Q: What does r2SCAN+rVV10 give for GeGa2Te4 [#166]?
A: The D(E) averaged from about 0.2 eV below to about 0.2 eV above EF is 0.409 states/eV per atom.

Task: estimate the DFT (PBEsol) result for TaBiPb2O6 [#123].
Answer: D(E) averaged from about 0.2 eV below to about 0.2 eV above EF 0.196 states/eV per atom